Within r2SCANh, ordered In0.75Ga0.25Sb in I212121, No. 24 is found to have a theoretical band gap of 0.40 eV.
Within rVV10, C10H6I6N2O2 in P-1 (remark: without LO-TO splitting) is found to have a highest zone-center phonon of 3354 cm⁻¹.
Within PBEsol+D3(BJ), strontium digallide in P6/mmm, No. 191 (under uniaxial strain of +4.5% in the [1-100] direction) is found to have a density of states within about 0.2 eV of the Fermi level of 0.575 states/eV per atom, a mean Fermi velocity of 4.661 10⁵ m/s and a uniaxial stress, positive in tension of 4.454 GPa.
YMn2O6 in P-31m was studied in TASK, where its reflectance at 589 nm equals 17.07 %, its refractive index at 589 nm equals 2.400, its extinction coefficient at 589 nm equals 0.126, its refractive index at 193 nm equals 1.697 and its extinction coefficient at 193 nm equals 1.008.
Within GGA-PBEsol, silver indium sulfide in P3m1, No. 156 (keeping the AgInSe2 lattice) (remark: doubtful: the average over energy may be far from the value at the Fermi level itself, and can even change the other way) is found to have a density of states within about 0.2 eV of the Fermi level of 0.202 states/eV per atom.
C6H5NO2 in P-1, No. 2 (pressure: 2 GPa) was studied in HSE06+BSE, where its binding energy of the lowest direct exciton equals 2.411 eV and its energy of the lowest bright exciton equals 3.273 eV.
Ta2Ga in I4/mmm (on the lattice of Ta2Cd) was studied in HSE, where its density of states within about 0.2 eV of the Fermi level equals 0.650 states/eV per atom and its mean Fermi velocity equals 4.473 10⁵ m/s.
C2H10N2OS3W in P21/c, No. 14 was studied in GW (G₀W₀@r2SCAN), where its theoretical smallest direct gap equals 4.744 eV.
Within QSGW, chalcopyrite magnesium silicon arsenide (shear strain of +2.25% between the [100] and [001] directions) is found to have an onset of strong absorption (10 per μm) of 3.031 eV, a reflectance at 589 nm of 27.63 %, a refractive index at 589 nm of 3.216, an extinction coefficient at 589 nm of 0.000, a refractive index at 193 nm of 1.780 and an extinction coefficient at 193 nm of 2.486.
Ni1 Pd2 Si4 in C2/m, No. 12 (under uniaxial strain of -1.6% in the [100] direction) was studied in HSE, where its theoretical band gap equals 0.00 eV.
Within r²SCAN, Ga1 Ni2 Ti1 in P4/mmm, No. 123 is found to have a density of states within about 0.2 eV of the Fermi level of 0.737 states/eV per atom and a mean Fermi velocity of 2.914 10⁵ m/s.
Within GGA-PBEsol, Hf3 Pt1 in Pm-3n, No. 223 is found to have a formation energy of -0.56 eV per atom.